Compound & Method & Result \\
\hline
Li(111) (Im-3m)/Co(111) (Fm-3m) stack, coincidence cell 2 & r2SCAN+rVV10 & work of separation 2.18 J/m²; shortest distance across 2.50 Å; contact potential -2.28 eV \\
RbF(100) (Fm-3m)/TaON(111) (P2_1/c) stack & r2SCAN+rVV10 & work of separation 0.463 J/m²; shortest distance across 2.03 Å; interface dipole -1.63 eV \\